DFT results

We ran PBEsol on HSE06 geometries on the boron-germanium pair (BAl–GeAl) in AlN (charge 0, spin 1/2, about C1 symmetry, nucleus: N with 3 Al at 1.85 to 1.89 Å and 1 Ge at 2.03 Å, 2.03 Å from the atom with the most spin) (remark: this charge is never the stable one) and found that its isotropic hyperfine parameter A_iso of ¹⁴N is 76.9 MHz, its axial part b of the ¹⁴N hyperfine interaction (A∥ = a_iso + 2b) is 6.89 MHz, its ¹⁴N quadrupole coupling constant e²qQ/h is 1.49 MHz and its Voronoi spin population of the atom is 0.163 electrons.